| formula | symmetry | method | result |
|---|---|---|---|
| YAgS2 | No. 74 | r2SCAN + SOC | valence-band spin splitting 0.00 meV; spin-splitting parameter α of the valence band 0.00 eV Å; energy separation of the spin-split conduction bands 0.00 meV; conduction-band spin-splitting coefficient α 0.00 eV Å |
| Ca2GeSe4 | No. 4 | r2SCAN + SOC | valence-band spin splitting 39 meV; spin-splitting parameter α of the valence band 0.46 eV Å; energy separation of the spin-split conduction bands 0.00 meV |
| Tl2PdBrCl3 | No. 38 | r2SCAN + SOC | valence-band spin splitting 0.00 meV; energy separation of the spin-split conduction bands 0.00 meV |
| K2CaYbP2 | No. 115 | r2SCAN + SOC | valence-band spin splitting 15 meV; energy separation of the spin-split conduction bands 0.00 meV; conduction-band spin-splitting coefficient α 0.08 eV Å |